LiZrRhPb (F-43m); hybrid DFT (HSE06); calculated bandgap energy: 1.58 eV